r2SCAN run on Mo3Ni2N (P4132) finished: average QTAIM charge of Mo = 0.79 e, average QTAIM charge of Ni = -0.43 e, average QTAIM charge of N = -1.53 e
r2SCAN run on TiSbS₂ (R3̄m, rhombohedral) finished: average QTAIM charge of Ti = 1.74 e, average QTAIM charge of Sb = 0.41 e, average QTAIM charge of S = -1.07 e
r2SCAN run on InTi₅Se₈ (C2/m, monoclinic) finished: average QTAIM charge of In = 0.71 e, average QTAIM charge of Ti = 1.58 e, average QTAIM charge of Se = -1.08 e
r2SCAN run on arsenopyrite-type RhP2 (P21/c) finished: average QTAIM charge of Rh = 0.01 e, average QTAIM charge of P = 0.00 e
r2SCAN run on Cr2MnRuN (Amm2) finished: average QTAIM charge of Cr = 0.92 e, average QTAIM charge of Mn = 0.82 e, average QTAIM charge of Ru = -1.01 e, average QTAIM charge of N = -1.66 e
r2SCAN run on Zn₃InGaO₆ (Cm, monoclinic) finished: average QTAIM charge of Zn = 1.31 e, average QTAIM charge of In = 1.95 e, average QTAIM charge of Ga = 1.95 e, average QTAIM charge of O = -1.30 e
r2SCAN run on Pt₇AuBi₂Sb₂ (I4/mmm, tetragonal) finished: average QTAIM charge of Pt = -0.44 e, average QTAIM charge of Au = 0.05 e, average QTAIM charge of Bi = 0.68 e, average QTAIM charge of Sb = 0.83 e
r2SCAN run on Mo₃CoPtN (P2₁3, cubic) finished: average QTAIM charge of Mo = 0.92 e, average QTAIM charge of Co = 0.02 e, average QTAIM charge of Pt = -1.26 e, average QTAIM charge of N = -1.51 e
r2SCAN+rVV10 run on K₃CdCl₅ (I4/mcm, tetragonal) finished: average QTAIM charge of K = 0.87 e, average QTAIM charge of Cd = 1.13 e, average QTAIM charge of Cl = -0.75 e
r2SCAN+rVV10 run on TaNbTe₄ (P1, triclinic) finished: average QTAIM charge of Ta = 1.16 e, average QTAIM charge of Nb = 1.19 e, average QTAIM charge of Te = -0.59 e
r2SCAN+U run on pyrochlore Hg₂Ni₂SF₆ finished: average QTAIM charge of Hg = 0.97 e, average QTAIM charge of Ni = 1.51 e, average QTAIM charge of S = -0.34 e, average QTAIM charge of F = -0.77 e
r2SCAN run on 1T-lithium titanium disulfide (P3̄m1, trigonal) finished: average QTAIM charge of Li = 0.90 e, average QTAIM charge of Ti = 1.71 e, average QTAIM charge of S = -1.30 e
r2SCAN+U run on CrUMoO₆ (P3̄1c, trigonal) finished: average QTAIM charge of Cr = 1.87 e, average QTAIM charge of U = 2.98 e, average QTAIM charge of Mo = 2.09 e, average QTAIM charge of O = -1.16 e
r2SCAN run on BaSr2UO6 (Pc) finished: average QTAIM charge of Ba = 1.57 e, average QTAIM charge of Sr = 1.62 e, average QTAIM charge of U = 2.93 e, average QTAIM charge of O = -1.29 e
r2SCAN run on BaSrAgZn (F4̄3m, cubic) finished: average QTAIM charge of Ba = 1.06 e, average QTAIM charge of Sr = 1.26 e, average QTAIM charge of Ag = -1.26 e, average QTAIM charge of Zn = -1.06 e
r2SCAN run on Nb2CrFe (Fm-3m) finished: average QTAIM charge of Nb = 0.60 e, average QTAIM charge of Cr = -0.36 e, average QTAIM charge of Fe = -0.85 e
r2SCAN run on EuBi₂S₄ (Pnma, orthorhombic) finished: average QTAIM charge of Eu = 1.55 e, average QTAIM charge of Bi = 1.36 e, average QTAIM charge of S = -1.07 e
r2SCAN run on Sr₂RuNbO₆ (I4/m, tetragonal) finished: average QTAIM charge of Sr = 1.64 e, average QTAIM charge of Ru = 1.62 e, average QTAIM charge of Nb = 2.74 e, average QTAIM charge of O = -1.27 e
r2SCAN+rVV10 run on C₂₂H₂₆F₆N₆O₈PtS₂ (P1̄, triclinic) finished: average QTAIM charge of N = -1.09 e, average QTAIM charge of H = 0.17 e, average QTAIM charge of Pt = 0.92 e, average QTAIM charge of C = 0.38 e, average QTAIM charge of O = -1.26 e, average QTAIM charge of S = 3.51 e
r2SCAN run on V6IrSb (Pm-3) finished: average QTAIM charge of V = 0.63 e, average QTAIM charge of Ir = -2.39 e, average QTAIM charge of Sb = -1.40 e
r2SCAN run on BaAlH₅ (Pna2₁, orthorhombic) finished: average QTAIM charge of Ba = 1.51 e, average QTAIM charge of Al = 2.34 e, average QTAIM charge of H = -0.77 e
r2SCAN run on Fe₂TaIn (Fm3̄m, cubic) finished: average QTAIM charge of Fe = -0.34 e, average QTAIM charge of Ta = 0.71 e, average QTAIM charge of In = -0.03 e
r2SCAN+U run on NaUICl₄ (C2/m, monoclinic) finished: average QTAIM charge of Na = 0.90 e, average QTAIM charge of U = 2.34 e, average QTAIM charge of I = -0.53 e, average QTAIM charge of Cl = -0.68 e
r2SCAN+rVV10 run on Ba₂PtP₃ (P2₁/c, monoclinic) finished: average QTAIM charge of Ba = 1.34 e, average QTAIM charge of Pt = -0.80 e, average QTAIM charge of P = -0.62 e
r2SCAN run on Li2Ba2US5 (C2/m) finished: average QTAIM charge of Li = 0.88 e, average QTAIM charge of Ba = 1.50 e, average QTAIM charge of U = 2.10 e, average QTAIM charge of S = -1.37 e
r2SCAN run on LiTl (Cmce, orthorhombic) finished: average QTAIM charge of Li = 0.86 e, average QTAIM charge of Tl = -0.86 e
r2SCAN run on Pd5Ag2Au2 (P-1) finished: average QTAIM charge of Pd = -0.01 e, average QTAIM charge of Ag = 0.20 e, average QTAIM charge of Au = -0.16 e
r2SCAN+rVV10 run on Cs₂Li₂CeSe₄ (C2/m, monoclinic) finished: average QTAIM charge of Cs = 0.78 e, average QTAIM charge of Li = 0.87 e, average QTAIM charge of Ce = 1.86 e, average QTAIM charge of Se = -1.29 e
r2SCAN run on SnVS₂ (R3̄m, rhombohedral) finished: average QTAIM charge of Sn = 0.47 e, average QTAIM charge of V = 1.54 e, average QTAIM charge of S = -1.01 e
r2SCAN run on Ba₂Au₆Sn₃ (P6̄2m, hexagonal) finished: average QTAIM charge of Ba = 1.38 e, average QTAIM charge of Au = -0.69 e, average QTAIM charge of Sn = 0.47 e
r2SCAN run on Mg₂AgIn₂ (Amm2, orthorhombic) finished: average QTAIM charge of Mg = 1.47 e, average QTAIM charge of Ag = -0.99 e, average QTAIM charge of In = -0.97 e
r2SCAN+rVV10 run on Ga₂TeSeS (Cc, monoclinic) finished: average QTAIM charge of Ga = 1.03 e, average QTAIM charge of Te = -0.41 e, average QTAIM charge of Se = -0.73 e, average QTAIM charge of S = -0.91 e